crystal & space group & system & functional & remark & result \\
\hline
InGaS$_2$ & #160 & two-dimensional structure, thickness 1 layer & r2SCAN+D3(BJ) & doubtful & electron affinity 4.35 eV \\
Pt3S2Se4 & C2/m & Bi substituting for Se, 1 in 12 & DFT-LDA & - & calculated gap between filled and empty levels 0.000 eV \\
Co$_5$ZnO$_8$ & #216 & - & DFT (PBEsol) & doubtful: the gap is so narrow that the bands may be crossed or inverted & calculated band gap 0.13 eV \\
LiCuClBr(11$\bar{2}$0) surface & #156 & 7.8 Å thick & r2SCAN+D3(BJ) & - & electron affinity 2.57 eV \\